Simulation summary

CaYAuAg [F-43m], neutral Ca vacancy, 32-atom cell by PBEsol -> DOS near EF (about ±0.4 eV) 0.681 states/eV per atom
rocksaline MgMoN2, Au substituting for Mo, sublattice concentration 1/8 by PBEsol (remark: doubtful) -> total magnetic moment per cell 0.235 μB, maximum atom-resolved spin moment 0.039 μB
Ta2AlC MAX phase, Sb substituting for Al, sublattice concentration 1/8 by HSE06 -> DOS near EF (about ±0.4 eV) 0.304 states/eV per atom
Ga2Al2AsSb3 [Pm, No. 6], Ge substituting for Ga (site 4 of 4), sublattice concentration 1/8 by AM05 (remark: doubtful: it includes the strain energy of another functional's geometry) -> substitution energy 0.9 eV